Simulation summary

C6H6BIO2 in P-1, at 1 GPa | DD-r2SCANH | calculated smallest direct gap: 5.598 eV
tetragonal In4Sc5Ge in P4/mmm, #123 | DFT (PBEsol) | volume: 20.9 Å³ per atom
orthorhombic CoMo5W2 in Pmmm, #47 | EAM (force field) (remark: without LO-TO splitting) | highest zone-center phonon: 274 cm⁻¹
monoclinic AuLiH2S2 in Pm, #6, at a pressure of 12 GPa | MACE-MPA-0+D3(BJ) (machine-learned potential) | volume: 11.9 Å³ per atom
monoclinic Cd2Ag3SbO6 in C2/m, #12 | HSE06 hybrid DFT | volume: 15.1 Å³ per atom
KTlZn2As2 in P-3m1 | vdW-DF-cx (remark: doubtful: the gap is so narrow that the bands may be inverted) | electron effective mass: 0.04 electron masses
hexagonal Ni5Mo in P-62m, #189, at a pressure of 20 GPa | LAK | calculated band gap: 0.00 eV
cubic TiMnF6 in Fm-3m, #225, (111) in-plane biaxial strain of -0.5% | PET-OMat-S (machine-learned potential) | volume: 16.2 Å³ per atom